DFT results

When Li4Cl3F (Pm-3m) is calculated with r2SCAN (remark: doubtful: the cell and its end members may not have kept one structure), the energy of mixing from LiF and LiCl in the Fm-3m structure is 122.2 meV/atom.
When the (100) surface of ZrGeO4 (I-4m2) (7.7 Å film) is calculated with HSE06@PBE, the electron affinity is 3.56 eV.
We ran LDA on the (1 1 0) facet of CoFe3B2 (Fmm2) (8.8 Å film) (remark: doubtful) and found that its density of states within about 0.2 eV of the Fermi level is 0.811 states/eV per atom.
We ran LDA on the (1 1 1) facet of diamond-cubic germanium (Fd-3m) (9.9 Å film, hydrogen-capped) and found that its electron affinity is 3.38 eV.
When ordered CdHf0.5Zr0.5O3 (R3) is calculated with MACE-MPA-0 (machine-learned potential), the shear modulus (Hill average) is 66.08 GPa, the Young's modulus (Hill average) is 174.7 GPa, the highest zone-centre vibration of the computed cell is 720.0 cm⁻¹, the energy of mixing from CdZrO3 and CdHfO3 in the R3c structure is 1.179 meV/atom, the Poisson's ratio (Hill average) is 0.322 and the longitudinal speed of sound in a polycrystal is 5.837 km/s.
When CuRhF8 (Imm2) is calculated with HSE06, the net moment is 0.20 μB/atom.
We ran PBEsol on Zn6SeTe5 (C2) and found that its lattice constant a is 13.41 Å, its lattice constant b is 5.990 Å, its lattice constant c is 8.492 Å, its density is 5.693 g/cm³, its mean distance to the nearest neighbour is 2.552 Å and its β of the conventional cell is 108.4 °.
We ran optB88-vdW on the (1 1 0) facet of IrLaP (I41md) (7.3 Å film) (remark: doubtful: it includes the strain energy of another functional's geometry) and found that its surface energy is 1.30 J/m2.
We ran r2SCAN+D3(BJ) on 2H-tungsten disulphide (P63/mmc) and found that its theoretical smallest direct gap is 1.896 eV. Experiment gives WS2 (P63/mmc) a smallest direct gap of 2.0 eV (300 K, A exciton transition energy, exciton binding not added).
We ran PBE on a sheet of Fe2SeS (remark: doubtful: it includes the strain energy of another functional's geometry) and found that its energy of mixing from FeS and FeSe as such sheets is -4.852 meV/atom.
We ran PBEsol on B11 AgTi (P4/nmm) and found that its density of states within about 0.4 eV of the Fermi level is 0.569 states/eV per atom.
When the (001) surface of In (I4/mmm) (6.8 Å film) is calculated with PET-OMat-S (machine-learned potential), the surface energy is 0.32 J/m2. Experiment gives In (I4/mmm) a mean surface energy of 0.63 J/m² (generally measured just below the melting point).